A Ga atom (bonded to 4 O; to 5 O without the defect; 2.14 Å from the defect) at an O vacancy holding one H (charge -1; as H on metal; the missing O was bonded to 1 In, 1 Ga and 1 Zn; nearest metals In at 1.8 Å, Zn at 1.9 Å, Ga at 2.1 Å, In at 2.7 Å and In at 3.5 Å) in amorphous InGaZnO4 was studied in r2SCAN (remark: not checked against measurements; a learned potential made the glass; it may ionize in a larger cell; metals trap two of the electrons, and in HSE06 such forms are almost never as stable as charge +1; without the cell's charged background, about 0.2 eV higher per unit of positive charge; with the core hole its sign may differ), where its Ga 1s binding energy shift without final-state effects, relative to the Ga average in the defect-free film equals 0.58 eV and its initial-state contribution to the Ga 1s binding energy shift, referenced to the same atom with no defect present equals 0.48 eV.